Computed values

- trigonal Al5Co (P-3m1), substitutional germanium on the aluminum site (site 2 of 3), 1 in 20: HSE06 DOS near EF (about ±0.4 eV) 0.373 states/eV per atom
- W2N3, substitutional carbon on the nitrogen site (3-fold site) in a sheet, 1 in 21: r2SCAN DOS near EF (about ±0.4 eV) 0.354 states/eV per atom
- monoclinic ordered Zr0.5Ti0.5Te2 (P2/m), substitutional vanadium on the zirconium site, 1 in 4: HSE06 DOS near EF (about ±0.4 eV) 0.180 states/eV per atom, spin polarisation of the electronic states near the Fermi level 4.13 %, net magnetic moment of the simulation cell (spin only) 2.004 Bohr magnetons, largest on-site spin moment 2.056 Bohr magnetons
- monoclinic In3Pt2 (C2/m): HISS DOS near EF (about ±0.4 eV) 0.188 states/eV per atom
- monoclinic GaLa3O (C2/m): LDA DOS near EF (about ±0.4 eV) 0.917 states/eV per atom
- MnNiS4 (Imma), N substituting for S (next to 2 Mn and 1 Ni), 6.25% N: LDA (remark: not the ground state) DOS near EF (about ±0.4 eV) 0.497 states/eV per atom, spin polarisation of the electronic states near the Fermi level -12.74 %, net magnetic moment of the simulation cell (spin only) 9.255 Bohr magnetons, largest on-site spin moment 2.532 Bohr magnetons
- AlTa4C3 MAX phase: TPSS DOS near EF (about ±0.4 eV) 0.303 states/eV per atom
- triclinic Zr4CN3 (P-1), substitutional chlorine on the carbon site, 1 in 4: r²SCAN+rVV10 DOS near EF (about ±0.4 eV) 0.303 states/eV per atom